At the PBEsol level, the (11-20) surface of VC (P-6m2) (9.8 Å film) shows an E_surf of 2.80 J/m^2. In experiments on VC (Fm-3m), the mean surface energy is 1.35 J/m².

According to HSEsol, Ag_Rb in Cs3RbF4 (Pm-3m) (site fraction 1/4) has a theoretical maximum gap around the Fermi energy of 5.352 eV and a theoretical gap between the highest occupied and lowest unoccupied levels of 5.352 eV.

According to PBE, NiRu(11-20) (R-3m) (3.9 Å thick film) has an average nearest-neighbour interatomic distance of 2.429 Å, a vertical distance between the film's topmost and bottommost nuclei of 2.393 Å and a shortest nearest-neighbor distance of 2.362 Å.

At the HSE06 level, Pb_Al (next to 1 As and 3 Sb) in Al3BiAsSb (P3m1) (site fraction 1/12) (remark: doubtful) shows a total spin moment per cell of 0.000 μ_B and a maximum local spin moment of 0.000 μ_B.